Computed values

When ullmannite-type IrBiSe is calculated with rSCAN (remark: doubtful: it includes the strain energy of another functional's geometry), the ΔE$_f$ is -0.32 eV per atom.

When a neutral As vacancy (site 2 of 4) in InAl3As4 [P3m1] (32-atom cell) is calculated with r2SCAN (remark: doubtful: the moment doesn't fit the electron count, so bands are partly filled on this k-mesh), the cell spin magnetic moment is 0.890 μB and the highest spin moment of any atom is 0.060 μB.

We ran PBEsol on trigonal In$_2$GaTe$_3$ [P-3m1] (remark: doubtful) and found that its electronic DOS in a window of about ±0.4 eV centered on the Fermi energy is 0.435 states/eV per atom.

When orthorhombic Sc$_2$InN [Cmcm] is calculated with BLYP, the electronic DOS in a window of about ±0.2 eV centered on the Fermi energy is 0.711 states/eV per atom.

We ran HSE06 on a tetragonal AcZn$_2$VN$_4$(100) slab [I-42m] (5.3 Å film) and found that its ionization potential (IP) is 5.15 eV.

When the (100) surface of Ba2YTaO6 [I4/m] (11.8 Å film) is calculated with HSE06, the mean nearest-neighbour distance is 2.115 Å, the height difference between the highest and lowest nuclei in the film is 10.99 Å and the min. internuclear distance is 1.845 Å.

We ran r2SCAN on LuBiO4 [P2/c] and found that its min. internuclear distance is 2.036 Å.

When tetragonal MgAgCu$_2$ [I-4m2] is calculated with EAM (force field), the volume per atom is 16.0 Å³ per atom.